Calculated properties

r2SCAN with spin–orbit coupling gives conduction electrons in Ca<sub>2</sub>PtSnO<sub>6</sub> (P2<sub>1</sub>/c) a Seebeck coefficient (1e+18 cm⁻³ doping, 300 K) of -625 μV/K, a Seebeck coefficient (1e+19 cm⁻³ doping, 300 K) of -428 μV/K, a Seebeck coefficient (1e+20 cm⁻³ doping, 300 K) of -241 μV/K and a Seebeck coefficient (1e+21 cm⁻³ doping, 300 K) of -86 μV/K.